ordered Ge0.25Si0.75 (C2, no. 5), antimony on the germanium site, doped with 12.5% antimony by PBEsol → near-Fermi-level density of states (DOS, window half-width ≈ 0.4 eV) 0.197 states/eV per atom
K3NaTeSeO6 (P3, no. 143) by LDA (remark: doubtful: it includes the strain energy of another functional's geometry) → mixing energy relative to K3NaTe2O6 and K3NaSe2O6 in the P-3 structure 1.942 meV atom⁻¹
Mo3CrN4 (P-6m2, no. 187) by PET-OMat-S (machine-learned potential) (remark: without LO-TO splitting) → highest optical phonon frequency at Γ 599 1/cm
AgLiCl2(10-10) (R-3m, no. 166), 6.4-Å-thick slab by r2SCAN → mean nearest-neighbour distance 2.380 angstrom, separation of the film's two opposite outermost atomic planes 6.170 angstrom, minimum interatomic distance 2.237 angstrom
ScTaO4 (I-4m2, no. 119) by mBJ (remark: doubtful) → CBM effective mass 0.64 mₑ
CuPt-ordered GaAs0.5Sb0.5(11-20), 8.3-Å-thick slab by r2SCAN (remark: doubtful: it includes the strain energy of another functional's geometry) → surface energy σ 0.6 J/m²
HfZr2W3N6 (P3, no. 143) by MACE-MPA-0 (machine-learned potential) → Voigt–Reuss–Hill shear modulus 56.20 GPa, Hill-averaged Young's modulus 156.6 GPa, max. Γ phonon freq. (computed cell) 520.4 1/cm, mixing energy relative to ZrWN2 and HfWN2 in the P3 structure 0.361 meV atom⁻¹, polycrystalline Poisson's ratio ν (Hill average) 0.393
ordered Sc0.6In0.4N(010) (Immm, no. 71), 6.8-Å-thick slab by rev-vdW-DF2 → calculated energy gap 1.2 eV
CrTaO4 (Pmn21), (100) surface, 9.1 Å film by HSE06 → electron affinity χ 3.9 eV
GeH, sheet by PBEsol → E_vac − E_VBM 4.9 eV
CaSiGe (R3m, no. 160) by PET-OMat-S (machine-learned potential) → ΔE_f -0.4 eV atom⁻¹
RhCo4(110) (I4/m, no. 87), 4.0-Å-thick slab by PBEsol → vacuum work function 4.3 eV
MgSiO3 (C2/m) by LDA → CBM effective mass 0.43 mₑ
HfTiVN3(010) (Imm2, no. 44), 4.4-Å-thick slab by r2SCAN (remark: doubtful) → vacuum work function 2.6 eV
TiS2 (P-3m1, no. 164), isolated sheet, 1L by optB88-vdW → electron affinity χ 5.8 eV
B2CTe (R3m, no. 160), isolated sheet, 2-layer-thick film by rVV10 → cleaving energy 0.7 J/m²
WTiC2 (R-3m, no. 166) by PBE → lattice parameter along the a axis 3.069 angstrom, unit cell dimension c 15.12 angstrom
GaTe, silicon on the gallium site (site 2 of 3) in a sheet, doped with 8.33% silicon by LDA (remark: doubtful) → vacuum work function 3.5 eV
RuCoSi2(001) (P21, no. 4), 4.6-Å-thick slab by PBEsol → near-Fermi-level density of states (DOS, window half-width ≈ 0.2 eV) 0.727 states/eV per atom
In3Ga3Se2Te4 (Cm), Br substituting for Te (site 2 of 4), 1 in 12 by r2SCAN+D3(BJ) → lattice parameter along the a axis 18.08 angstrom, b-axis length 4.093 angstrom, unit cell dimension c 10.57 angstrom, average of the 3 shortest interatomic distances from the doping site 2.800 angstrom, change in cell volume per atom -1.092 %
Ti4C3N (Pm-3m, no. 221), chlorine on the carbon site, site fraction 1/12 by PBEsol (remark: doubtful) → substitution energy 1.0 eV
ordered Sn0.5Ge0.5(001) (Pmma, no. 51), hydrogen-terminated film, 6.3 Å thick by RPBE → electron affinity χ 4.3 eV
SnGe2Te3 (Cm), (010) surface, 4.3 Å film by HSE06@PBE → calculated energy gap 1.0 eV
VCoSi(010) (Pnma, no. 62), 5.3-Å-thick slab by r2SCAN → calculated energy gap 0.0 eV